Computed values

We ran rVV10 on GeBi2Sb2Se7 (P3m1) (biaxially strained by -1% in the (0001) plane) and found that its strain component in the direction normal to (0001) is 1.015 %. When Nb2WMoS8 (niobium tungsten molybdenum sulfide) (P3m1) (biaxially strained by +1% in the (0001) plane) is calculated with r2SCAN+D3(BJ), the strain component in the direction normal to (0001) is -0.282 %. When GaAl2Cr6MgAs3 (P-6m2) (biaxially strained by +0.5% in the (0001) plane) is calculated with PBE, the strain component in the direction normal to (0001) is -0.203 %. When KSbN2O8 (R-3) (biaxially strained by -3% in the (0001) plane) is calculated with PBE, the strain component in the direction normal to (0001) is 3.111 %.